Computed values

With PBEsol, we obtain for BiCuSeO (space group P4/nmm) (-3% biaxial strain in the (110) plane) an energy relative to the unstrained cell of 14.80 meV/atom and a mean in-plane stress, positive in tension of -4.727 GPa.
Calculations on rock-salt zirconium mononitride (space group Fm-3m) (+0.8% biaxial strain parallel to (001)) with PET-OMAD-S (machine-learned potential) yield an energy relative to the unstrained cell of 2.677 meV/atom and a mean in-plane stress, positive in tension of 4.432 GPa.
With PET-OMat-S (machine-learned potential), we obtain for Sc₆NiTe₂ (space group P-62m) ([11-20] axis strained uniaxially by -1.6%) an energy relative to the unstrained cell of 1.529 meV/atom and a uniaxial stress, positive in tension of -1.386 GPa.
With PET-OMat-S (machine-learned potential), we obtain for Gd3CSb (space group Pm-3m) (+4.5% shear strain between [110] and [001]) an energy relative to the unstrained cell of 5.984 meV/atom and a shear stress of 1.759 GPa.
Calculations on Ag2AlInTe4 (space group I-4) (+1.6% biaxial strain in the (001) plane, other dimensions held) with PBE yield an energy relative to the unstrained cell of 4.072 meV/atom and a mean in-plane stress, positive in tension of 1.271 GPa.
With MACE-MPA-0 (machine-learned potential), we obtain for MgCdZnO₃ (space group Imm2) (uniaxial [100] strain of +3%, laterally clamped) an energy relative to the unstrained cell of 6.173 meV/atom and a uniaxial stress, positive in tension of 4.752 GPa.
Calculations on Ta₂WMoC₄ (space group Amm2) (-3% biaxial strain parallel to (010)) with PET-OMat-S (machine-learned potential) yield an energy relative to the unstrained cell of 43.92 meV/atom and a mean in-plane stress, positive in tension of -22.23 GPa.
With PBE, we obtain for ScIn₂N₃ (space group Cmc2₁) ([001] axis strained uniaxially by -0.5%) an energy relative to the unstrained cell of 0.183 meV/atom and a uniaxial stress, positive in tension of -0.587 GPa.